compound	space group	system	functional	remark	⟨τph-def⁻¹⟩ at 0.5 THz (IFC perturbation only) [ns⁻¹]	⟨τph-def⁻¹⟩ at 1 THz (IFC perturbation only) [ns⁻¹]	⟨τph-def⁻¹⟩ at 1.5 THz (IFC perturbation only) [ns⁻¹]	⟨τph-def⁻¹⟩ at 2 THz (IFC perturbation only) [ns⁻¹]	⟨τph-def⁻¹⟩ at 3 THz (IFC perturbation only) [ns⁻¹]
zinc-blende gallium antimonide	F-43m	hydrogen interstitial (H_i), N_defect = 1e20 cm^-3, charge state +1, free-carrier scattering omitted	r2SCAN + T-matrix and Boltzmann transport	this method missed its lab check on dopants that give free carriers; the defect's scattering is probably a little low; rough, as an atom is too loosely held to be harmonic	0.031	0.86	37	21	2.2